Simulation summary

When CH2OH adsorbed on Ir(211) precovered with 1.6 (MeCp) per nm² (1.82 nm² cell) is calculated with rev-vdW-DF2 (remark: this method missed its lab check on clean surfaces; an adsorbed state may be short-lived; the clean surface's cell may differ in width), the change in adsorption energy from the clean surface (positive if weaker) is 0.24 eV.

We ran rev-vdW-DF2 on adsorbed SiH4 on the silicon-terminated (10-12) surface of TaSi2 already bearing 7.9 CH3O per square nanometer (1.53 nm² of surface per periodic cell) (remark: this method missed its lab check on clean surfaces; the surface itself rearranges; the layer rearranges into a lower form than its reference; an adsorbed state may be short-lived; it may split as it lands; the layer has a lower arrangement that the search missed; the search may have missed a lower arrangement of the layer; may include a further rebuilding of the surface; the clean surface was searched harder than the layer; it binds differently on the clean surface) and found that its change in adsorption energy from the clean surface (positive if weaker) is 0.61 eV.

When CH3OH adsorbed on Mo(321) already carrying 1.2 C6H6 adsorbates per square nanometre (1.67 nm² of surface per periodic cell) is calculated with optB88-vdW//rev-vdW-DF2 (remark: the same calculation in rev-vdW-DF2 missed its lab check on clean surfaces; the clean surface's cell may differ in width), the change in adsorption energy from the clean surface (positive if weaker) is 0.02 eV.

When Ru(CH2CHCHCH2) adsorbed on Ru(10-15) precovered with 8.9 O per nm² (1.35 nm² cell) is calculated with r²SCAN+rVV10//rev-vdW-DF2 (remark: the same calculation in rev-vdW-DF2 missed its lab check on clean surfaces; the layer rearranges into a higher form than its reference, and a lower one may exist; the search may have missed a lower arrangement of the layer; it binds differently on the clean surface), the change in adsorption energy from the clean surface (positive if weaker) is 1.62 eV.

When CHOH adsorbed on Rh(111) precovered with 1.3 hfac per nm² (1.57 nm² cell, hfac: hexafluoroacetylacetonate) is calculated with RPBE//rev-vdW-DF2 (remark: the same calculation in rev-vdW-DF2 missed its lab check on clean surfaces; the clean surface's cell may differ in width), the change in adsorption energy from the clean surface (positive if weaker) is 0.03 eV.

We ran r²SCAN+rVV10//rev-vdW-DF2 on SiH3CH3 adsorbed on Co/Si-terminated CoSi(100) precovered with 3.2 Me-amd per nm² (1.56 nm² cell, Me-amd: N,N'-dimethylacetamidinate) (remark: the same calculation in rev-vdW-DF2 missed its lab check on clean surfaces; it may split as it lands; the layer has a lower arrangement that the search missed; the slab's lower magnetic state isn't used; the clean surface's cell may differ in width) and found that its change in adsorption energy from the clean surface (positive if weaker) is 0.68 eV.